First-principles data

monoclinic sodium bismuth sulfide (NaBiS₂) (space group C2/c, No. 15) was studied in r2SCAN, where its D_calc equals 5.09 g/cm³, its energy above the convex hull of competing phases equals 18 meV atom⁻¹ and its atomization energy per atom equals 3.18 eV/atom.
TmOBr (space group P4/nmm) was studied in r²SCAN+D4, where its D_calc equals 7.41 g/cm³ and its energy above the convex hull of competing phases equals -84 meV atom⁻¹.
Within r2SCAN, cubic CrF₆LiTl₂ (space group Fm3̄m, No. 225) is found to have a D_calc of 6.98 g/cm³, an energy above the convex hull of competing phases of -7 meV atom⁻¹ and an atomization energy per atom of 4.13 eV/atom.
Within r2SCAN, rhombohedral BiGaMg₂O₆ (space group R3, No. 146) is found to have a D_calc of 6.38 g/cm³, an energy above the convex hull of competing phases of 18 meV atom⁻¹ and an atomization energy per atom of 4.59 eV/atom.